Calculated properties

wurtzite GaN, Fe_Ga-F_i complex, charge -1, spin 5/2, about Cs symmetry, nucleus: Ga with 4 N at 1.90 to 1.96 Å, 3.2 Å from the atom with the most spin, mean of 2 alike / hybrid DFT (HSE06) (remark: the isotropic part lacks core polarization) / principal ⁶⁹Ga hyperfine value (smallest in size) 2.98 MHz / principal ⁶⁹Ga hyperfine value (middle in size) 3.91 MHz / principal ⁶⁹Ga hyperfine value (largest in size) 5.73 MHz
gas-phase oxygen atom transfer (OAT) reaction of RuH2(PF3)3 with N2O forming RuH2(O)(PF3)3 and N2 / ωB97M-V//ωB97X-D3(BJ) (remark: this method missed its lab check on activation energies; a far lower saddle may exist) / transition-state enthalpy at 298 K (relative to the separated reactants, triplet path, step 2 of 2) 126.5 kJ/mol
corundum (Al2O3), Ag_Al defect, charge 0, spin 1, about C3 symmetry, nucleus: Al with 6 O at 1.86 to 1.99 Å, 2.72 Å from the atom with the most spin / DD-PBE0 on HSE06 geometries (remark: the isotropic part lacks core polarization) / isotropic ²⁷Al hyperfine coupling a -4.81 MHz / axial ²⁷Al hyperfine coupling b (A∥ = a + 2b) 0.47 MHz
unsupported (100) nanosheet comprising 6 cationic layers of orthorhombic Pbcn-ZrO2, Miller indices referred to a 5.0 × 5.6 × 5.2 Å cell, 1 H2O adsorbed per 29 Å² surface cell on each side / one-shot HSE06 on r²SCAN+rVV10 orbitals and geometries (remark: the same calculation in r2SCAN+rVV10 missed its lab check; the Pbcn crystal isn't quite a minimum; the bare film is only metastable) / energy change from the bare film (per H2O taken up, negative if favorable) -2.030 eV
ordered Hf0.5Zr0.5O2 (Pc), Al_Hf-F_O complex, polar orthorhombic phase, Hf and Zr in alternate (001) planes, charge -1, spin 1/2, on the O site with 2 Hf and 1 Zr at a mean 2.11 Å, about C1 symmetry, nucleus: O with 2 Hf at 2.03 to 2.16 Å and 1 Zr at 2.12 Å, 3.51 Å from the atom with the most spin / hybrid DFT (HSE06) / isotropic ¹⁷O hyperfine coupling a -21.3 MHz / axial ¹⁷O hyperfine coupling b (A∥ = a + 2b) -3.38 MHz / quadrupole coupling eQVzz/h of ¹⁷O 1.76 MHz / field-gradient asymmetry η 0.43 / net spin on the atom (in its Voronoi cell) 0.051 electrons / net s spin on the atom (in its PAW sphere) 0.002 electrons
β-Si3N4, Pd_Si defect, charge -2, spin 1, about Cs symmetry, nucleus: Si with 4 N at 1.66 to 1.75 Å, 3.19 Å from the atom with the most spin, mean of 2 alike / r²SCAN on HSE06 geometries / net spin on the atom (in its Voronoi cell) 0.013 electrons
Zn2SnO4 (P4122) with a 6.25% W fraction on the Sn sublattice (7.7×10²⁰ cm⁻³), periodically doped with neutral impurities, r2SCAN cell parameters from before doping, excluding SOC / TASK on r²SCAN geometries (remark: not checked against measurements; dopant states pin the Fermi level, so the carrier count is an estimate) / mean energy of the second-lowest majority-spin W d level in the conduction band (above the valence band edge) 4.00 eV / bottom of the second-lowest majority-spin W d level in the conduction band (above the valence band edge) 3.94 eV / top of the second-lowest majority-spin W d level in the conduction band (above the valence band edge) 4.02 eV / filling of the second-lowest majority-spin W d level in the conduction band 0.0 % / share on W of the second-lowest majority-spin W d level in the conduction band 64 %
In-Ga-O in the amorphous phase (In:Ga at. ratio 3:1), O atom (bonded to 2 In and 1 Ga; 3.57 Å from the defect) at interstitial H (charge -1; as a hydroxyl; nearest metals In at 2.5 Å, In at 2.5 Å, In at 2.8 Å, In at 3.0 Å and In at 3.3 Å) / DFT (r2SCAN) (remark: not checked against measurements; a learned potential made the glass; it may ionize in a larger cell; metals trap two of the electrons, and in HSE06 such forms are almost never as stable as charge +1; includes a lasting rearrangement of the glass; without the cell's charged background, about 0.2 eV higher per unit of positive charge; with the core hole its sign may differ) / initial-state O 1s binding-energy shift (relative to its element's mean in the defect-free film) -0.72 eV / initial-state O 1s binding-energy shift (relative to the same atom without the defect) -0.27 eV
baddeleyite-type HfO2, Ti_Hf-Y_Hf complex, charge state -1 / DFT (r2SCAN) / Bader charge of O (one atom 3.1 Å from the defect's centre) -1.32 e / Bader charge of O (one atom 3.2 Å from the defect's centre) -1.33 e / Bader charge of O (one atom 3.6 Å from the defect's centre) -1.33 e / Bader charge of O (one atom 3.8 Å from the defect's centre) -1.36 e / Bader charge of O (mean over 2 atoms 4.1 Å from the defect's centre) -1.35 e / Bader charge of Hf (one atom 4.2 Å from the defect's centre) 2.63 e
organosilicate glass (SiCOH) with CH3/Si = 1/3 (Si30C10O55H30 model), reaction Si-O + HBr → Si-Br + H-O of one molecule with one Si-O bond, bare site, one Si–O bond (1.62 Å, Si–O–Si angle 122°) chosen for a low-lying TS, with 4 O around the Si to be attacked and 2 Si around the leaving O / r²SCAN+rVV10 (remark: the glass is a bond-switching model) / Bader charge of the attacked Si 3.26 e / Bader charge of the leaving O -1.63 e
β-Ga2O3 (C2/m), Ti_Ga defect, charge 0, spin 1/2, on the Ga site with 6 O at a mean 2.00 Å, about Cs symmetry, nucleus: Ga with 4 O at 1.82 to 1.86 Å, 3.32 Å from the atom with the most spin, mean of 2 alike / r²SCAN on HSE06 geometries / quadrupole coupling eQVzz/h of ⁶⁹Ga 14.2 MHz / net spin on the atom (in its Voronoi cell) 0.003 electrons
amorphous In-Ga-Zn-O (In:Ga:Zn = 3:2:1), In atom (bonded to 4 O and 1 H; to 4 O without the defect; 2.13 Å from the defect) at interstitial H (charge -1; as H on metal; nearest metals Ga at 1.7 Å, In at 2.1 Å, In at 2.1 Å, In at 2.9 Å and Ga at 3.2 Å) / LAK on r²SCAN geometries (remark: such values missed their lab check, which had only other elements; a learned potential made the glass; usually not the lowest form at this charge) / quadrupole coupling C_Q of ¹¹⁵In 269 MHz
a-InGaZnO4 (6.9 OH/nm²), surface O atom (bonded to 2 Ga, and to Sn of the adsorbate; 1.6 Å below the adsorbate-free surface's top heavy atom) beside the adsorbed product of the step O-SnBr3* + H2O → O-SnBr2(OH)* + HBr (earlier: SnBr4 binds at O-H and loses Br as HBr), areal coverage of 0.86 per square nanometer / HSE06 ΔSCF on r²SCAN+rVV10 geometries (remark: its lab check passed, but had no case like this; one small patch, and a learned potential made the glass; the surface is metastable, as it has a lower form; the product may have lower forms) / core-level O 1s binding energy (from the vacuum level of the adsorbate-free surface, calibrated to one measured line) 535.63 eV / core-level O 1s binding-energy shift (relative to the substrate's own line) 1.09 eV
C diffusion along the coincidence interface of Ir(111) with two sheets of graphene, matched at 13:16 surface cells, rotated by 13.9°, graphene strained by -0.5% and -0.5% / r²SCAN+rVV10 (remark: the same calculation in r2SCAN missed its lab check; an idealized interface) / activation energy including any defect formation (along [-101]) 0.93 eV / activation energy including any defect formation (along [1-21]) 0.93 eV / activation energy in the easiest direction minus the bulk's -0.68 eV / activation energy in the easiest direction minus the bulk's, plus the segregation energy -2.93 eV
reaction Co(iPr-amd)2* → Co(CH3CH(CH3)NC(CH3)NC(CH3)CH3)(iPr-amd)* + H* on Co/Si-terminated CoSi(100) precovered with 10.2 H per nm², 1.56 nm² cell, iPr-amd: N,N'-diisopropylacetamidinate / harmonic transition-state theory on r²SCAN+rVV10//rev-vdW-DF2 (remark: the same calculation in rev-vdW-DF2 missed its lab check on clean surfaces' barriers; the barrier may be far too high, as the path may not begin at the reactant's lowest pose; the energy of spin polarization is rev-vdW-DF2's; the slab's lower magnetic state isn't used; may be too fast, as any rise to the separated fragments isn't counted; may be bound too weakly, as this method favours another spin) / log10 of the reaction probability per collision from the gas (300 °C, if the layer doesn't block it) -3.3
a-Ta2O5 (4.7 OH/nm²), surface Ta atom (bonded to 5 O, and to O of the adsorbate; 3.8 Å below the adsorbate-free surface's top heavy atom) beside intact adsorbed MeOH, areal coverage of 0.79 per square nanometer / r²SCAN ΔSCF on r²SCAN+rVV10 geometries (remark: its lab check passed, but had no case like this; one small patch, and a learned potential made the glass; the surface is metastable, as it has a lower form; its calibration, in a metal, may not carry over; less sure for a transition metal in a compound) / core-level Ta 4f7/2 binding energy (from the vacuum level of the adsorbate-free surface, calibrated to one measured line) 30.88 eV